DFT results

When CaPb(BO3)2 (space group R-3) is calculated with r2SCAN with spin–orbit coupling, the hole-band spin splitting is 0.00 meV, the coefficient α of the SOC-induced valence-band spin splitting is 0.00 eV Å, the spin-orbit-induced spin splitting in the conduction band is 0.00 meV and the conduction-band spin-splitting constant α is 0.00 eV Å.
When orthorhombic Rh3CuAl4 (space group Pmmm) is calculated with DFT (r2SCAN), the modulus of rigidity (G) is 68.9 GPa, the Young's modulus is 185 GPa, the negative ratio of transverse to axial strain is 0.34, the ρ_calc is 7.56 g/cc, the bulk modulus under hydrostatic loading is 191 GPa and the universal anisotropy is 4.4.
When Ti8Ni3Ru (space group P4/mmm) is calculated with DFT (r2SCAN), the modulus of rigidity (G) is 71.7 GPa, the Young's modulus is 187 GPa, the negative ratio of transverse to axial strain is 0.30, the ρ_calc is 6.24 g/cc, the bulk modulus under hydrostatic loading is 156 GPa and the universal anisotropy is 0.15.
We ran r2SCAN+rVV10 on rhombohedral Cs4RbK3Cl8 (space group R-3m) and found that its heat of formation is -2.28 eV/atom.